DFT results

1. Co4Ni, (110) film, about 8 Å thick ({210} on the underlying cubic axes), with Ru for the outermost Co: PBEsol+DMFT largest long-lived d-shell local moment in the paramagnetic state 0.793 μ_B, largest instantaneous d-shell moment m_inst 1.718 μ_B, quasiparticle mass renormalisation 2.003
2. V2CS2 in P-3m1, No. 164, two-dimensional structure, 2L: PBEsol+DMFT largest long-lived d-shell local moment in the paramagnetic state 0.117 μ_B, largest instantaneous d-shell moment m_inst 1.746 μ_B, quasiparticle mass renormalisation 1.164
3. La2Ni4Sb2CN in C2/m, No. 12: PBEsol+DMFT largest long-lived d-shell local moment in the paramagnetic state 0.106 μ_B, largest instantaneous d-shell moment m_inst 1.038 μ_B, quasiparticle mass renormalisation 1.294
4. Cd4MnS5 (cadmium manganese sulfide) in I-4, No. 82, P replacing S (next to 3 Cd and 1 Mn), 1/15 substitution: PBEsol+DMFT largest long-lived d-shell local moment in the paramagnetic state 4.795 μ_B, largest instantaneous d-shell moment m_inst 4.816 μ_B
5. Ru-Co compound Ru5Co2 in R-3m, No. 166: PBEsol+DMFT largest long-lived d-shell local moment in the paramagnetic state 0.761 μ_B, largest instantaneous d-shell moment m_inst 1.656 μ_B
6. hexagonal Ni3In(10-10) surface, 13.7 Å thick film: PBEsol+DMFT largest long-lived d-shell local moment in the paramagnetic state 0.396 μ_B, largest instantaneous d-shell moment m_inst 1.022 μ_B, quasiparticle mass renormalisation 1.977
7. ZnB2CrO6 in R-3, No. 148: PBEsol+DMFT largest long-lived d-shell local moment in the paramagnetic state 2.014 μ_B, largest instantaneous d-shell moment m_inst 2.334 μ_B
8. Ba2TiRuO6 (barium titanium ruthenium oxide) in Fm-3m, No. 225: PBEsol+DMFT largest long-lived d-shell local moment in the paramagnetic state 1.584 μ_B, largest instantaneous d-shell moment m_inst 2.008 μ_B
9. Ni8P (nickel phosphide) in I4/mmm, No. 139, (110) slab, 10.3 Å thick film: PBEsol+DMFT largest long-lived d-shell local moment in the paramagnetic state 0.342 μ_B, largest instantaneous d-shell moment m_inst 1.024 μ_B, quasiparticle mass renormalisation 2.034
10. FeGe2 in I4/mcm, Ru substituting for Ge, 1 in 16: PBEsol+DMFT largest long-lived d-shell local moment in the paramagnetic state 1.022 μ_B, largest instantaneous d-shell moment m_inst 1.937 μ_B
11. Ir-Al compound IrAl3 in P6_3/mmc, No. 194, Mo replacing Ir, 25% Mo-doped: PBEsol+DMFT largest long-lived d-shell local moment in the paramagnetic state 0.180 μ_B, largest instantaneous d-shell moment m_inst 1.686 μ_B
12. Ba4MnNi3As4N2 in P1: PBEsol+DMFT largest long-lived d-shell local moment in the paramagnetic state 2.469 μ_B, largest instantaneous d-shell moment m_inst 2.974 μ_B